Within PET-MAD-S 1.6 (machine-learned potential), Al4As2NP [P3m1] is found to have a shear modulus (Hill average) of 37.91 GPa, a Young's modulus (Hill average) of 99.52 GPa, an elastic constant C11 of 128.4 GPa, an elastic constant C12 of 73.69 GPa, an elastic constant C13 of 52.56 GPa and an elastic constant C33 of 186.4 GPa.
Within r2SCAN, Cu2S4SnZn [I-42m] (+3% [100] uniaxial strain, lateral dimensions fixed) is found to have a mean distance to the nearest neighbour of 2.344 Å, a shortest distance from Zn to its first shell of neighbours of 2.374 Å and a longest distance from Zn to its first shell of neighbours of 2.374 Å.
Pd2Cl5F3 [Cm] was studied in r2SCAN, where its lattice constant a equals 9.582 Å, its lattice constant b equals 7.724 Å, its lattice constant c equals 7.008 Å, its density equals 3.848 g/cm³, its mean distance to the nearest neighbour equals 2.115 Å and its β of the conventional cell equals 131.9 °.
B4ScY [P6/mmm] was studied in LDA (VWN), where its theoretical band gap equals 0.00 eV.
AgAu5 [P-6m2] was studied in HISS, where its theoretical band gap equals 0.00 eV.
Mg2Cd3S3Te2 [R3m] was studied in r2SCAN, where its hole mass (harmonic mean over directions) equals 0.366 m_e.
O2SbSc6Ta [Fm-3m] (in the unit cell of Sc6TaNbO2) was studied in HSE12s, where its lowest optical phonon at the zone centre (negative if imaginary) equals 80.18 cm⁻¹.
Within optPBE-vdW, CaV2O6 [C2/m] is found to have a formation energy of -2.84 eV per atom. Experiment gives CaV2O6 (C2/m) a formation enthalpy of -2329.3 kJ/mol, or -2.6824 eV/atom (single crystal, 298 K).
AsGaInN [R3m] was studied in MACE-MPA-0 (machine-learned potential), where its lowest optical phonon at the zone centre (negative if imaginary) equals 35.56 cm⁻¹.
Within PBEsol, chalcopyrite CuGaS2 [I-42d] is found to have a shear modulus (Hill average) of 38.01 GPa, a Young's modulus (Hill average) of 99.59 GPa, an elastic constant C11 of 118.2 GPa, an elastic constant C12 of 71.28 GPa, an elastic constant C13 of 71.96 GPa and an elastic constant C33 of 119.2 GPa.
Within r2SCAN, Au2HfTi [P4mm] ((001)-plane biaxial strain: -0.75%) is found to have a strain normal to the (001) plane of 0.871 %.
B2NiY [Amm2] was studied in LDA, where its density of states within about 0.2 eV of the Fermi level equals 0.692 states/eV per atom and its mean Fermi velocity equals 2.564 10⁵ m/s.
Within SevenNet-l3i5 (machine-learned potential), FeHgNNi2 [P4/mmm] is found to have a shear modulus (Hill average) of 53.51 GPa, a Young's modulus (Hill average) of 147.5 GPa, an elastic constant C11 of 275.7 GPa, an elastic constant C12 of 170.9 GPa, an elastic constant C13 of 149.0 GPa and an elastic constant C33 of 335.3 GPa.
Within LDA, CaSe2Y [P4/mmm] is found to have a density of states within about 0.2 eV of the Fermi level of 0.300 states/eV per atom and a mean Fermi velocity of 7.922 10⁵ m/s.
Within SOGGA, HgS4Sn2Zn [C2/m] is found to have a formation energy of -0.38 eV per atom.
Within r2SCAN, Cu2NiSn4 [C2/m] (remark: without LO-TO splitting) is found to have a highest zone-center phonon of 230 cm⁻¹.